{"compound": "Pt2Mg2Sr", "space_group": "I4/mmm", "method": "r2SCAN", "Pt 5d electron count per atom (filled states)": 9.5, "DOS-weighted average of E − EF over occupied Pt 5d states [eV]": -3.07}
{"compound": "La3SiTe2", "space_group": "Fddd", "method": "r2SCAN+rVV10", "La 5d electron count per atom (filled states)": 2.1, "DOS-weighted average of E − EF over occupied La 5d states [eV]": -2.65, "La 4f electron count per atom (filled states)": 0.2, "DOS-weighted average of E − EF over occupied La 4f states [eV]": -2.01, "Si 3p electron count per atom (filled states)": 3.1, "DOS-weighted average of E − EF over occupied Si 3p states [eV]": -1.42}
{"compound": "SnGaPd", "space_group": "F-43m", "method": "r2SCAN", "Sn 5s electron count per atom (filled states)": 1.3, "DOS-weighted average of E − EF over occupied Sn 5s states [eV]": -7.58, "Sn 5p electron count per atom (filled states)": 2.4, "DOS-weighted average of E − EF over occupied Sn 5p states [eV]": -3.55}
{"compound": "In2NiLa5", "space_group": "Pbam", "method": "r2SCAN", "In 5s electron count per atom (filled states)": 1.2, "DOS-weighted average of E − EF over occupied In 5s states [eV]": -5.18, "In 5p electron count per atom (filled states)": 2.2, "DOS-weighted average of E − EF over occupied In 5p states [eV]": -1.07}
{"compound": "CaZnMn(AsO4)2(OH)·H2O", "space_group": "P1", "method": "r2SCAN+U", "As 4s electron count per atom (filled states)": 0.5, "normalized first moment of the occupied As 4s projected density of states about the VBM [eV]": -9.01, "As 4p electron count per atom (filled states)": 1.2, "normalized first moment of the occupied As 4p projected density of states about the VBM [eV]": -5.14, "O 2p electron count per atom (filled states)": 5.1, "normalized first moment of the occupied O 2p projected density of states about the VBM [eV]": -3.22}
{"compound": "ordered PdIn0.75Ga0.25", "space_group": "P4/mmm", "method": "r2SCAN", "Pd 4d electron count per atom (filled states)": 9.4, "DOS-weighted average of E − EF over occupied Pd 4d states [eV]": -3.43, "In 5s electron count per atom (filled states)": 1.0, "DOS-weighted average of E − EF over occupied In 5s states [eV]": -6.83, "In 5p electron count per atom (filled states)": 2.1, "DOS-weighted average of E − EF over occupied In 5p states [eV]": -3.97}
{"compound": "CaV2HP3O12", "space_group": "P2_1/c", "method": "r2SCAN+U", "O 2p electron count per atom (filled states)": 5.1, "normalized first moment of the occupied O 2p projected density of states about the VBM [eV]": -4.53}
{"compound": "ZrHI3", "space_group": "Ima2", "method": "r2SCAN+rVV10", "Zr 4d electron count per atom (filled states)": 2.8, "H 1s electron count per atom (filled states)": 1.1, "normalized first moment of the occupied H 1s projected density of states about the VBM [eV]": -3.52, "I 5p electron count per atom (filled states)": 5.2, "normalized first moment of the occupied I 5p projected density of states about the VBM [eV]": -1.63}
{"compound": "Sc6PtSe3S2", "space_group": "C2/m", "method": "r2SCAN", "S 3p electron count per atom (filled states)": 4.8, "DOS-weighted average of E − EF over occupied S 3p states [eV]": -5.56}
{"compound": "C12H14N2O6P2Zn", "space_group": "P-1", "method": "r2SCAN+rVV10", "C 2p electron count per atom (filled states)": 2.9, "normalized first moment of the occupied C 2p projected density of states about the VBM [eV]": -4.66, "P 3p electron count per atom (filled states)": 1.3, "normalized first moment of the occupied P 3p projected density of states about the VBM [eV]": -5.31, "O 2p electron count per atom (filled states)": 5.1, "normalized first moment of the occupied O 2p projected density of states about the VBM [eV]": -2.90}
{"compound": "ZnZr4C2Sb", "space_group": "P-6m2", "method": "r2SCAN", "Zr 4d electron count per atom (filled states)": 3.0, "DOS-weighted average of E − EF over occupied Zr 4d states [eV]": -2.54, "Zn 3d electron count per atom (filled states)": 9.9, "DOS-weighted average of E − EF over occupied Zn 3d states [eV]": -6.82, "C 2p electron count per atom (filled states)": 3.3, "DOS-weighted average of E − EF over occupied C 2p states [eV]": -3.25}
{"compound": "Ga2Mg2Te5", "space_group": "P-3m1", "method": "r2SCAN+rVV10", "Ga 4s electron count per atom (filled states)": 1.2, "normalized first moment of the occupied Ga 4s projected density of states about the VBM [eV]": -7.36, "Ga 4p electron count per atom (filled states)": 1.8, "Te 5s electron count per atom (filled states)": 1.8, "normalized first moment of the occupied Te 5s projected density of states about the VBM [eV]": -11.07, "Te 5p electron count per atom (filled states)": 4.7}
{"compound": "CoPS (cobalt phosphosulfide)", "space_group": "Pbca", "method": "r2SCAN", "Co 3d electron count per atom (filled states)": 7.9, "normalized first moment of the occupied Co 3d projected density of states about the VBM [eV]": -1.79, "P 3p electron count per atom (filled states)": 3.4, "normalized first moment of the occupied P 3p projected density of states about the VBM [eV]": -3.98, "S 3p electron count per atom (filled states)": 4.4, "normalized first moment of the occupied S 3p projected density of states about the VBM [eV]": -4.41}
{"compound": "GaNi5Sb", "space_group": "P4/mmm", "method": "r2SCAN", "Sb 5s electron count per atom (filled states)": 1.6, "DOS-weighted average of E − EF over occupied Sb 5s states [eV]": -10.42, "Sb 5p electron count per atom (filled states)": 3.6, "DOS-weighted average of E − EF over occupied Sb 5p states [eV]": -4.25}
{"compound": "RbFeSe2O7", "space_group": "R-3m", "method": "r2SCAN+U", "O 2p electron count per atom (filled states)": 4.9, "normalized first moment of the occupied O 2p projected density of states about the VBM [eV]": -2.35}
{"compound": "Bi2MgCa2", "space_group": "Cmc2_1", "method": "r2SCAN+rVV10", "Bi 6s electron count per atom (filled states)": 1.8, "normalized first moment of the occupied Bi 6s projected density of states about the VBM [eV]": -10.66, "Bi 6p electron count per atom (filled states)": 4.9, "normalized first moment of the occupied Bi 6p projected density of states about the VBM [eV]": -2.06}
{"compound": "Zr5Ru4Pt", "space_group": "P4/mmm", "method": "r2SCAN", "Zr 4d electron count per atom (filled states)": 2.9, "DOS-weighted average of E − EF over occupied Zr 4d states [eV]": -3.00, "Ru 4d electron count per atom (filled states)": 7.4, "DOS-weighted average of E − EF over occupied Ru 4d states [eV]": -2.81, "Pt 5d electron count per atom (filled states)": 8.9, "DOS-weighted average of E − EF over occupied Pt 5d states [eV]": -4.18}
{"compound": "Rh8Ni", "space_group": "I4/mmm", "method": "r2SCAN", "Ni 3d electron count per atom (filled states)": 8.7, "DOS-weighted average of E − EF over occupied Ni 3d states [eV]": -2.13, "Rh 4d electron count per atom (filled states)": 8.1, "DOS-weighted average of E − EF over occupied Rh 4d states [eV]": -3.16}
{"compound": "Zr6Cu5Ga", "space_group": "Immm", "method": "r2SCAN", "Zr 4d electron count per atom (filled states)": 3.2, "DOS-weighted average of E − EF over occupied Zr 4d states [eV]": -2.02, "Cu 3d electron count per atom (filled states)": 9.6, "DOS-weighted average of E − EF over occupied Cu 3d states [eV]": -3.35, "Ga 4s electron count per atom (filled states)": 1.2, "DOS-weighted average of E − EF over occupied Ga 4s states [eV]": -6.86}
{"compound": "Ga2CoMn", "space_group": "I4/mmm", "method": "r2SCAN", "Ga 4p electron count per atom (filled states)": 2.5, "DOS-weighted average of E − EF over occupied Ga 4p states [eV]": -4.38}
{"compound": "Cr3Bi2O8", "space_group": "P6_3mc", "method": "r2SCAN+U", "Bi 6s electron count per atom (filled states)": 1.6, "DOS-weighted average of E − EF over occupied Bi 6s states [eV]": -9.04, "Bi 6p electron count per atom (filled states)": 1.4, "DOS-weighted average of E − EF over occupied Bi 6p states [eV]": -4.29, "Cr 3d electron count per atom (filled states)": 4.0, "DOS-weighted average of E − EF over occupied Cr 3d states [eV]": -2.69}
{"compound": "Ga9Ni2Ca", "space_group": "P6/mmm", "method": "r2SCAN", "Ni 3d electron count per atom (filled states)": 8.8, "DOS-weighted average of E − EF over occupied Ni 3d states [eV]": -3.00, "Ga 4s electron count per atom (filled states)": 1.1, "DOS-weighted average of E − EF over occupied Ga 4s states [eV]": -6.67, "Ga 4p electron count per atom (filled states)": 2.1, "DOS-weighted average of E − EF over occupied Ga 4p states [eV]": -4.34}
{"compound": "Ga2Rh4NiMg", "space_group": "P4/mmm", "method": "r2SCAN", "Ga 4p electron count per atom (filled states)": 2.3, "DOS-weighted average of E − EF over occupied Ga 4p states [eV]": -3.85}
{"compound": "Li3AgCl4", "space_group": "Pmn21", "method": "r2SCAN", "Ag 4d electron count per atom (filled states)": 9.9, "normalized first moment of the occupied Ag 4d projected density of states about the VBM [eV]": -1.16, "Cl 3p electron count per atom (filled states)": 5.7, "normalized first moment of the occupied Cl 3p projected density of states about the VBM [eV]": -2.19}
{"compound": "TcHg2Br8", "space_group": "C2/m", "method": "r2SCAN+rVV10", "Hg 5d electron count per atom (filled states)": 10, "normalized first moment of the occupied Hg 5d projected density of states about the VBM [eV]": -5.71, "Tc 4d electron count per atom (filled states)": 5.3, "normalized first moment of the occupied Tc 4d projected density of states about the VBM [eV]": -2.91, "Br 4p electron count per atom (filled states)": 5.4, "normalized first moment of the occupied Br 4p projected density of states about the VBM [eV]": -1.90}
{"compound": "SnPbKBr6", "space_group": "P-31c", "method": "r2SCAN+rVV10", "K 3p electron count per atom (filled states)": 6.0, "normalized first moment of the occupied K 3p projected density of states about the VBM [eV]": -13.29, "Pb 6s electron count per atom (filled states)": 2.0, "normalized first moment of the occupied Pb 6s projected density of states about the VBM [eV]": -7.30, "Pb 6p electron count per atom (filled states)": 1.3, "Sn 5s electron count per atom (filled states)": 1.6}
{"compound": "GaZnNb", "space_group": "P4/nmm", "method": "r2SCAN", "Ga 4p electron count per atom (filled states)": 2.7, "DOS-weighted average of E − EF over occupied Ga 4p states [eV]": -3.51}
{"compound": "Cs2CoRhS4", "space_group": "Fddd", "method": "r2SCAN+rVV10", "S 3p electron count per atom (filled states)": 4.7, "normalized first moment of the occupied S 3p projected density of states about the VBM [eV]": -3.39}
{"compound": "TaW4Ge2Si8", "space_group": "I4/mmm", "method": "r2SCAN", "Ta 5d electron count per atom (filled states)": 4.4, "DOS-weighted average of E − EF over occupied Ta 5d states [eV]": -2.80, "W 5d electron count per atom (filled states)": 5.4, "DOS-weighted average of E − EF over occupied W 5d states [eV]": -3.26, "Ge 4s electron count per atom (filled states)": 1.3, "DOS-weighted average of E − EF over occupied Ge 4s states [eV]": -9.10}
{"compound": "Cu3RuLa2", "space_group": "Cm", "method": "r2SCAN", "La 5d electron count per atom (filled states)": 2.3, "DOS-weighted average of E − EF over occupied La 5d states [eV]": -2.31, "La 4f electron count per atom (filled states)": 0.2, "DOS-weighted average of E − EF over occupied La 4f states [eV]": -1.67, "Ru 4d electron count per atom (filled states)": 7.6, "DOS-weighted average of E − EF over occupied Ru 4d states [eV]": -1.61}
{"compound": "GaCuSeS", "space_group": "I2_12_12_1", "method": "r2SCAN", "Cu 3d electron count per atom (filled states)": 9.8, "normalized first moment of the occupied Cu 3d projected density of states about the VBM [eV]": -1.84, "Ga 4s electron count per atom (filled states)": 1.0, "normalized first moment of the occupied Ga 4s projected density of states about the VBM [eV]": -8.23, "Ga 4p electron count per atom (filled states)": 1.7, "Se 4p electron count per atom (filled states)": 4.6}
{"compound": "Ni2HgK3F9", "space_group": "P-3m1", "method": "r2SCAN+U", "F 2p electron count per atom (filled states)": 5.8, "normalized first moment of the occupied F 2p projected density of states about the VBM [eV]": -2.67}